{"formula": "L12 ZrPt3", "sg": "Pm-3m", "xc": "r2SCAN", "plasma frequency ωp [eV]": 2.3, "root mean square electron velocity on the Fermi surface [×10⁶ m/s]": 0.53, "electron–phonon coupling-weighted log-average phonon energy ħω_log [meV]": 14, "α²F(ω)/ω-weighted RMS phonon energy [meV]": 17, "electron-phonon coupling constant λ times mean square phonon energy [meV²]": 18, "λ-weighted median phonon energy [meV]": 17}
{"formula": "Ca2Pt3CuSi4", "sg": "P-4m2", "xc": "r2SCAN", "plasma frequency ωp [eV]": 4.9, "root mean square electron velocity on the Fermi surface [×10⁶ m/s]": 0.65, "electron–phonon coupling-weighted log-average phonon energy ħω_log [meV]": 12, "α²F(ω)/ω-weighted RMS phonon energy [meV]": 20, "electron-phonon coupling constant λ times mean square phonon energy [meV²]": 220, "λ-weighted median phonon energy [meV]": 10}
{"formula": "ZrRhIn5", "sg": "P4/mmm", "xc": "r2SCAN", "plasma frequency ωp [eV]": 4.9, "root mean square electron velocity on the Fermi surface [×10⁶ m/s]": 0.77, "density of states at the Fermi level for both spins [per eV per atom]": 0.34, "dimensionless electron–phonon coupling (EPC) strength λ": 0.44, "transport EPC parameter": 0.43, "phonon energy at which the cumulative transport electron-phonon coupling reaches half its total [meV]": 11}
{"formula": "MgZn2-type CaCd2", "xc": "r2SCAN", "plasma frequency ωp [eV]": 4.3, "root mean square electron velocity on the Fermi surface [×10⁶ m/s]": 0.66, "electron–phonon coupling-weighted log-average phonon energy ħω_log [meV]": 11, "α²F(ω)/ω-weighted RMS phonon energy [meV]": 12, "electron-phonon coupling constant λ times mean square phonon energy [meV²]": 44, "λ-weighted median phonon energy [meV]": 10}
{"formula": "Ti3GaN", "sg": "Cmcm", "xc": "r2SCAN", "plasma frequency ωp [eV]": 3.7, "root mean square electron velocity on the Fermi surface [×10⁶ m/s]": 0.36, "density of states at the Fermi level for both spins [per eV per atom]": 0.56, "dimensionless electron–phonon coupling (EPC) strength λ": 0.37, "transport EPC parameter": 0.40, "phonon energy at which the cumulative transport electron-phonon coupling reaches half its total [meV]": 29}
{"formula": "HfPdGa", "sg": "P-62c", "xc": "r2SCAN", "plasma frequency ωp [eV]": 1.9, "root mean square electron velocity on the Fermi surface [×10⁶ m/s]": 0.25, "electron–phonon coupling-weighted log-average phonon energy ħω_log [meV]": 9.1, "α²F(ω)/ω-weighted RMS phonon energy [meV]": 12, "electron-phonon coupling constant λ times mean square phonon energy [meV²]": 83, "λ-weighted median phonon energy [meV]": 9.9}
{"formula": "SrPdAs", "sg": "P63/mmc", "xc": "r2SCAN", "plasma frequency along the a axis [eV]": 5.7, "ωp (E ∥ c) [eV]": 1.1}
{"formula": "Nb7Ru6B8", "sg": "P6/m", "xc": "r2SCAN", "plasma frequency along the a axis [eV]": 1.7, "ωp (E ∥ c) [eV]": 3.7}
{"formula": "Y3NiPt2Zn3", "sg": "P-62m", "xc": "PBEsol + SOC", "plasma frequency ωp [eV]": 3.5, "root mean square electron velocity on the Fermi surface [×10⁶ m/s]": 0.34, "electron–phonon coupling-weighted log-average phonon energy ħω_log [meV]": 12, "α²F(ω)/ω-weighted RMS phonon energy [meV]": 14, "electron-phonon coupling constant λ times mean square phonon energy [meV²]": 110, "λ-weighted median phonon energy [meV]": 13}
{"formula": "YCo2In", "sg": "Pmma", "xc": "PBEsol", "plasma energy ħω_p per spin [eV]": 1.8, "density of states at the Fermi level per spin [per eV per atom]": 0.67, "λep in each spin channel": 1.60, "spin-resolved λtr (either spin channel)": 1.10}
{"formula": "Sr2Au3ZnGe4", "sg": "P-4m2", "xc": "r2SCAN", "plasma frequency along the a axis [eV]": 5.2, "ωp (E ∥ c) [eV]": 3.4}
{"formula": "ZrB", "sg": "R-3m", "xc": "r2SCAN", "plasma frequency along the a axis [eV]": 4.4, "ωp (E ∥ c) [eV]": 2.0}